Computed values

uranium bismuth telluride (UBiTe) [P4/nmm], neutral Bi-on-U antisite defect (Bi<sub>U</sub>), calculated in a cell of 24 atoms by HSE06 hybrid DFT -> total magnetic moment per cell 18.93 μB, largest local magnetic moment (spin contribution) 2.814 μB
intermetallic HfVMn<sub>4</sub> [F-43m], Ta atom occupying a Hf lattice site (Ta<sub>Hf</sub>), site fraction 1/4 by GGA-PBEsol (remark: doubtful) -> total magnetic moment per cell 4.939 μB, largest local magnetic moment (spin contribution) 0.347 μB
calcium tin oxide (Ca<sub>6</sub>Sn<sub>2</sub>O) [Fm-3m], Mn atom occupying a Sn lattice site (Mn<sub>Sn</sub>), site fraction 1/8 by optPBE-vdW (remark: doubtful: the moment doesn't fit the electron count, so bands are partly filled on this k-mesh) -> total magnetic moment per cell 4.002 μB, largest local magnetic moment (spin contribution) 3.976 μB
Cs8SeCl5Br2 [Imma], middle pair by r2SCAN+D3(BJ)-ATM -> total magnetic moment per cell 2 μB, largest local magnetic moment (spin contribution) 0.866 μB
SiO<sub>2</sub> [Ama2], N atom occupying an O lattice site (N<sub>O</sub>) (site 3 of 3), site fraction 1/24 by GGA-PBEsol -> total magnetic moment per cell 1 μB, largest local magnetic moment (spin contribution) 0.567 μB
indium gallium aluminum phosphide (In<sub>2</sub>GaAlP<sub>4</sub>) [Pc], neutral P vacancy (V<sub>P</sub>) (next to 1 Al, 2 Ga and 1 In), calculated in a cell of 32 atoms by DFT-LDA (remark: doubtful) -> total magnetic moment per cell 0.000 μB, largest local magnetic moment (spin contribution) 0.000 μB
hafnium vanadium molybdenum oxide (HfV<sub>2</sub>MoO<sub>6</sub>) [R3], Ta atom occupying a vanadium lattice site (Ta<sub>V</sub>) (site 1 of 2), site fraction 1/8 by r2SCAN-L (remark: doubtful) -> total magnetic moment per cell 8 μB, largest local magnetic moment (spin contribution) 2.241 μB
LaScBi2O6 [R3], Sn substituting for Bi (site 2 of 2), 1 in 6 by r2SCAN meta-GGA -> total magnetic moment per cell 1 μB, largest local magnetic moment (spin contribution) 0.175 μB
Ga<sub>6</sub>AlAs<sub>4</sub>Sb<sub>3</sub> [Cm], neutral Sb vacancy (V<sub>Sb</sub>) (site 3 of 3), calculated in a cell of 42 atoms by B3LYP (remark: doubtful) -> total magnetic moment per cell 0.500 μB, largest local magnetic moment (spin contribution) 0.068 μB
LiNbO3-type ZnTiO3 [R3c], Fe substituting for Ti, 1 in 8 by GGA-PBEsol -> total magnetic moment per cell 4.001 μB, largest local magnetic moment (spin contribution) 3.110 μB
Ba<sub>2</sub>PrSbO<sub>6</sub> [R-3], neutral Pr vacancy (V<sub>Pr</sub>), calculated in a cell of 40 atoms by PBEsol+SOC (remark: doubtful) -> total magnetic moment per cell 2.869 μB, largest local magnetic moment (spin contribution) 1.055 μB, maximum absolute site-resolved orbital moment m<sub>orb</sub> 0.591 μB
Mg2Cd3S4Te [I-4m2], Au substituting for Cd (next to 4 S), 1 in 15 by MS0 -> total magnetic moment per cell 1 μB, largest local magnetic moment (spin contribution) 0.183 μB
CsCaAt3 [P63/mmc], Ba substituting for Cs, 1 in 6 by HSE06 hybrid DFT (remark: doubtful) -> total magnetic moment per cell 1 μB
AgMnInTe3 [P1], neutral Ag vacancy, 36-atom cell by HSE06 hybrid DFT (remark: doubtful) -> total magnetic moment per cell 0.000 μB, largest local magnetic moment (spin contribution) 4.477 μB
Cd2HgZnTe4 [Pm], neutral Hg vacancy, 32-atom cell by DFT-LDA (remark: doubtful: the moment doesn't fit the electron count, so bands are partly filled on this k-mesh) -> total magnetic moment per cell 0.739 μB, largest local magnetic moment (spin contribution) 0.132 μB
wolframite-type InVO4 [P2/c], Cd substituting for V, 1 in 4 by GGA-PBEsol (remark: doubtful: the cell isn't fully relaxed) -> total magnetic moment per cell 1.802 μB, largest local magnetic moment (spin contribution) 0.282 μB
LuSi<sub>2</sub>NbO<sub>8</sub> [I-4], neutral Si vacancy (V<sub>Si</sub>) (site 2 of 2), calculated in a cell of 48 atoms by EV93 -> total magnetic moment per cell 4.002 μB, largest local magnetic moment (spin contribution) 0.601 μB
Ba2LaRuO6 (barium lanthanum ruthenium oxide) [R-3], Y_{La} defect, 1/4 substitution by GGA-PBEsol (remark: not the ground state) -> total magnetic moment per cell 11.97 μB, largest local magnetic moment (spin contribution) 1.664 μB
3C-SiC, vanadium atom occupying a Si lattice site, site fraction 1/27 by PBEsol+SOC -> total magnetic moment per cell 0.927 μB, largest local magnetic moment (spin contribution) 0.801 μB, maximum absolute site-resolved orbital moment m<sub>orb</sub> 0.020 μB
manganese bismuth telluride (MnBi<sub>2</sub>Te<sub>4</sub>) [P-1], Sn atom occupying a Bi lattice site (Sn<sub>Bi</sub>) (6-fold site), site fraction 1/8 by GGA-PBEsol (remark: not the ground state) -> total magnetic moment per cell 19 μB, largest local magnetic moment (spin contribution) 4.150 μB
Hg<sub>2</sub>Zn<sub>4</sub>S<sub>3</sub>Se<sub>3</sub> [P1], neutral Zn vacancy (V<sub>Zn</sub>) (site 1 of 4), calculated in a cell of 24 atoms by DFT-LDA (remark: doubtful) -> total magnetic moment per cell 0.003 μB
alpha-PbO [P4/nmm], In substituting for Pb, 1 in 16 by SCAN -> total magnetic moment per cell 1 μB, largest local magnetic moment (spin contribution) 0.240 μB
magnesium platinum oxide (MgPt<sub>3</sub>O<sub>8</sub>) [R-3m], neutral Cu interstitial (Cu<sub>i</sub>), calculated in a cell of 48 atoms by DFT-LDA (remark: doubtful) -> total magnetic moment per cell 0.078 μB, largest local magnetic moment (spin contribution) 0.004 μB
intermetallic Ni<sub>2</sub>In<sub>3</sub> [P-3m1], Fe atom occupying an In lattice site (Fe<sub>In</sub>) (11-fold site), site fraction 1/18 by GGA-PBEsol (remark: doubtful) -> total magnetic moment per cell 3.228 μB